Computed values

| compound | system | functional | remark | ¹⁷O QCC (C_Q) [MHz] | quadrupolar asymmetry parameter η_Q |
|---|---|---|---|---|---|
| amorphous gallium zinc oxide with an atomic Ga:Zn ratio of 5:1 | O atom (bonded to 3 Ga at 1.91 to 1.98 Å), undefected host, quenched structure no. 8 | r²SCAN | such values missed their lab check; a learned potential made the glass | 5.90 | 0.20 |